First-principles data

At the DD-r²SCAN level, Si on Ga's site next to a vacancy of Ga in wurtzite GaN (P63mc) (net spin 1 μB at charge -1 and 0 μB at charge -2) (remark: such barriers missed their lab check, and real ones can be far lower) shows a classical electron capture barrier at charge -1 from the configuration coordinate diagram of 0.25 eV, a ΔE_b for e⁻ capture (Marcus), initial charge state -1 of 0.30 eV and a Marcus activation energy for hole capture by the defect in charge state -2 of 0.89 eV.
At the r²SCAN level, a pair made of a Mg substitutional on Si and a H interstitial (Mg(Si)–H(i)) in beta-Si3N4 (net magnetization 1 μB (q = -2), 0 μB (q = -3)) (remark: one charge is never the lowest (negative U); it has rearranged away from the named sites; the pair isn't bound at some charges; one vibration describes it poorly; the carrier changes its orbital on the way; such barriers missed their lab check, and real ones can be far lower) shows a classical electron capture barrier at charge -2 from the configuration coordinate diagram of 0.00 eV, a ΔE_b for e⁻ capture (Marcus), initial charge state -2 of 0.00 eV and a Marcus activation energy for hole capture by the defect in charge state -3 of 0.19 eV.
According to HSE06, an O monovacancy (VO) in theta-Al2O3 (O site in a shell of 3 Al, mean radius 1.79 Å, charge states 0 and -1 with net moments of 0 μB and 1 μB respectively) (remark: such barriers missed their lab check, and real ones can be far lower) has a classical electron capture barrier at charge 0 from the configuration coordinate diagram of 0.27 eV.
At the HSE06 level, a pair made of a S substitutional on O and an O monovacancy (SO–VO) in wurtzite ZnO (P63mc, hexagonal) (total magnetic moment 0 μB for q = +2 and 1 μB for q = +1, metastable configuration at q = +1) (remark: one charge is never the lowest (negative U); such barriers missed their lab check, and real ones can be far lower) shows a height of the crossing point above the initial-state minimum in the configuration coordinate diagram, hole capture at q = +1 of 0.11 eV.
At the r²SCAN level, a Co substitutional on Ti (CoTi) in anatase TiO2 (I41/amd, tetragonal) (total magnetic moment 3 μB for q = +2 and 2 μB for q = +1, metastable configuration at q = +2) (remark: the same atoms are lower as another defect; the host also self-traps holes; from an extrapolated curve; such barriers missed their lab check, and real ones can be far lower) shows a height of the crossing point above the initial-state minimum in the configuration coordinate diagram, hole capture at q = +1 of 0.11 eV and a Marcus activation energy for hole capture by the defect in charge state +1 of 0.12 eV.
According to DD-r²SCAN, a Pt substitutional on Zr (PtZr) in monoclinic ZrO2 (P21/c, monoclinic) (total magnetic moment 1 μB for q = -1 and 0 μB for q = -2, metastable configuration at q = -1) (remark: one charge is never the lowest (negative U); the host also self-traps holes; from an extrapolated curve; such barriers missed their lab check, and real ones can be far lower) has a height of the crossing point above the initial-state minimum in the configuration coordinate diagram, hole capture at q = -2 of 0.76 eV.
At the HISS level, a pair made of a Ge substitutional on Si and an O monovacancy (GeSi–VO) in quartz (SiO2) (P3221, trigonal) (net magnetization 1 μB (q = -1), 0 μB (q = -2)) (remark: the same atoms are lower as another defect; such barriers missed their lab check, and real ones can be far lower) shows a classical electron capture barrier at charge -1 from the configuration coordinate diagram of 0.11 eV and a ΔE_b for e⁻ capture (Marcus), initial charge state -1 of 0.10 eV.
According to DD-r²SCAN, F on C's site next to interstitial F in 4H-SiC (P63mc) (on the quasi-cubic site of C, net spin 1 μB at charge +1 and 0 μB at charge 0) (remark: such barriers missed their lab check, and real ones can be far lower) has a classical electron capture barrier at charge +1 from the configuration coordinate diagram of 0.31 eV and a ΔE_b for e⁻ capture (Marcus), initial charge state +1 of 0.28 eV.